{"compound": "MgY3Ir3Zn2", "space_group": "Amm2", "system": "(010) face, 6.1 Å slab", "method": "PBEsol", "specific surface energy [J/m^2]": 1.60}
{"compound": "V3CrPt4", "space_group": "I4/mmm", "method": "LDA", "V/N [Å^3/atom]": 13.3}
{"compound": "Y4Ir2Pd", "space_group": "C2/m", "method": "LDA", "DOS within ~0.4 eV of EF [states/eV per atom]": 0.544}
{"compound": "Ag7Al", "space_group": "P-1", "system": "neutral silver vacancy defect (site 3 of 4), silver-rich, 24 atoms/cell", "method": "r²SCAN", "defect formation energy [eV]": 0.76}
{"compound": "CoIn8", "space_group": "P31m", "system": "neutral In vacancy (next to 2 Co and 8 In), 27-atom cell", "method": "AM05", "DOS within ~0.4 eV of EF [states/eV per atom]": 0.578}
{"compound": "MgCd3SSe3", "space_group": "Pm", "method": "r²SCAN", "ΔHf [eV/atom]": -0.95}
{"compound": "chalcopyrite silver aluminium telluride", "system": "substitutional yttrium impurity at the silver site, 1 in every 10 substituted", "experimental value": "undoped AgAlTe2 (I-42d): band gap 2.27 eV", "method": "r²SCAN0", "remark": "doubtful: the k-mesh, or the interpolation on it, may be too coarse", "calculated largest gap near EF [eV]": 1.909, "total magnetic moment per cell [Bohr magnetons]": 2, "maximum atom-resolved spin moment [Bohr magnetons]": 0.392}
{"compound": "Heusler ScAu2Al", "system": "(110) face, 4.6 Å slab", "method": "r²SCAN", "average nearest-neighbour interatomic distance [Å]": 2.714, "slab thickness d between the centres of the outermost atoms [Å]": 2.371, "shortest nearest-neighbor distance [Å]": 2.693}
{"compound": "InSeO3F", "space_group": "P-1", "system": "(001) face, 13.1 Å slab", "method": "PBEsol", "EA [eV]": 3.96}
{"compound": "InAl2As3", "space_group": "Cc", "method": "PET-OMat-S (machine-learned potential)", "ΔHf [eV/atom]": -0.39}
{"compound": "Ti6In2N", "space_group": "P4/mmm", "system": "substitutional tin impurity at the titanium site (14-fold site), doped with 4.17% tin", "method": "r²SCAN+SOC", "DOS within ~0.4 eV of EF [states/eV per atom]": 1.100}
{"compound": "HfTi2Si3", "space_group": "C2", "method": "RPA@r²SCAN", "formation energy referenced to the Cmcm phases of TiSi and HfSi [meV per atom]": 17.35}
{"compound": "Heusler ScCu2Ga", "system": "(110) face, 4.3 Å slab", "method": "PET-OMAD-S (machine-learned potential)", "specific surface energy [J/m^2]": 1.37}
{"compound": "Ba4Sr3CaTe8", "space_group": "R-3m", "method": "PET-MAD-S 1.6 (machine-learned potential)", "G_Hill [GPa]": 19.57, "polycrystalline Young's modulus (Hill) [GPa]": 49.17, "stiffness matrix element C11 [GPa]": 58.13, "stiffness matrix element C12 [GPa]": 18.10, "stiffness matrix element C13 [GPa]": 24.40, "stiffness matrix element C33 [GPa]": 52.36}
{"compound": "ordered Hg0.25Zn0.75S", "space_group": "P-43m", "system": "substitutional chlorine impurity at the sulfur site, doped with 25% chlorine", "method": "r²SCAN", "length of lattice vector a [Å]": 5.673, "average of the 4 shortest interatomic distances from the doping site [Å]": 2.779, "atomic volume change ΔΩ/Ω0 [%]": 8.061}
{"compound": "Cr2Ir", "space_group": "Fd-3m", "method": "MS-B86bl", "DOS within ~0.4 eV of EF [states/eV per atom]": 0.731}